Crystal & Symmetry & Case & Functional & Remark & Result \\
\hline
monoclinic hafnium(IV) oxide & P2$_1$/c, #14 & Fe$_{i}$, in its lowest form at each charge & HSE06 hybrid DFT & the supercell may bias an open shell's anisotropy; not checked against measurements & transition level above the valence band top at a hydrostatic volume change of -1.5% (+2/+1) 3.452 eV; transition level above the valence band top at a hydrostatic volume change of +1.5% (+2/+1) 3.471 eV; transition level above the valence band top at -2% biaxial strain in the (001) plane (+2/+1) 3.484 eV; transition level above the valence band top at +2% biaxial strain in the (001) plane (+2/+1) 3.489 eV; transition level above the valence band top at -1% strain under uniaxial stress along [100] (+2/+1) 3.495 eV; transition level above the valence band top at +1% strain under uniaxial stress along [100] (+2/+1) 3.413 eV \\
alpha-Al2O3 & R-3c & Ca on Al's site next to a vacancy of O, in its lowest form at each charge & HSE06 hybrid DFT & the supercell may bias an open shell's anisotropy; not checked against measurements & transition level above the valence band top at a hydrostatic volume change of -1.5% (+1/0) 4.004 eV; transition level above the valence band top at a hydrostatic volume change of +1.5% (+1/0) 4.037 eV; transition level above the valence band top at -2% biaxial strain in the (001) plane (+1/0) 3.942 eV; transition level above the valence band top at +2% biaxial strain in the (001) plane (+1/0) 3.913 eV; transition level above the valence band top at -1% strain under uniaxial stress along [100] in the most favourable orientation (+1/0) 4.037 eV; transition level above the valence band top at +1% strain under uniaxial stress along [100] in the most favourable orientation (+1/0) 4.019 eV \\